Computed values

rhombohedral Cd2SSe (space group R3m, no. 160), +1% biaxial strain in the (0001) plane by PBE+D3 -> calculated direct band gap 0.662 eV